Simulation summary

Within r2SCAN+rVV10 with HSE06 band edges, Sr₂Si (100) on YN (100) is found to have a valence band offset E_v(film) − E_v(substrate) of 1.48 eV and a conduction band offset E_c(film) − E_c(substrate) of 1.21 eV. Within r2SCAN+rVV10 with HSE06 band edges, P42/nmc ZrO2(001) on Pa-3 RuS2(100) is found to have a valence band offset E_v(film) − E_v(substrate) of -2.26 eV and a conduction band offset E_c(film) − E_c(substrate) of 1.68 eV. Within HSE06 + spin-orbit coupling, AlAs₁₋ₓSbₓ (x = 0.875)/AlₓGa₁₋ₓSb (x = 0.6875) on a (001) Al₀.₇₅Ga₀.₂₅Sb substrate is found to have a conduction band offset E_c(second layer) − E_c(first layer) of 0.0862 eV, a valence band offset E_v(first layer) − E_v(second layer) of -0.166 eV, a calculated band gap of the first layer of 1.44 eV and a calculated band gap of the second layer of 1.36 eV. hexagonal BaHg₆Na in P6̄m2 was studied in DFT (r2SCAN), where its ρ equals 10.07 g/cm³, its cohesive energy of the solid equals 1.08 eV per atom and its total DOS at the Fermi energy equals 0.42 per eV per atom. Within r2SCAN+rVV10 with HSE06 band edges, CdPSe3 on BiOBr (remark: this method failed a lab check: barrier for holes) is found to have a valence band offset E_v(bottom layer) − E_v(top layer) of -1.70 eV. Within r2SCAN+rVV10 with HSE06 band edges, the NbTe₄ (100)/Na₂PtO₂ (010) interface (remark: this method failed a lab check: a barrier's change between two metals on one substrate) is found to have a barrier height Φ_Bn of 2.26 eV and a barrier height Φ_Bp of 0.927 eV. Within r2SCAN+rVV10, trigonal HfSe₄Ta in P3m1 is found to have a volume of 24.0 Å^3/atom. Cmcm TiSi2(010) on P4/mmm FePt(100) was studied in r2SCAN+rVV10, where its separation work equals 5.02 J/m², its minimum atom–atom distance between film and substrate equals 2.34 Å and its work function of the film minus that of the substrate equals -1.11 eV. Within r2SCAN+rVV10, Ba₄Sb₂O (101) on top of CuGaS₂ (103) is found to have a separation work of 1.49 J/m², a minimum atom–atom distance between film and substrate of 1.90 Å and an interfacial dipole of -3.52 eV. Within r2SCAN+rVV10, P4/mmm MnPt(110) on Pnma MoO3(100) (remark: this method failed a lab check: work of separation) is found to have a separation work of 1.37 J/m². HfIr₃ (110) on top of AlF₃ (101̄4) was studied in r2SCAN+rVV10 (remark: this method failed a lab check: work of separation), where its separation work equals 0.889 J/m². Pnma SrCaSi(001) on C2/m As2Te3(100) was studied in r2SCAN+rVV10, where its separation work equals 0.814 J/m², its minimum atom–atom distance between film and substrate equals 2.55 Å and its interfacial dipole equals -1.85 eV.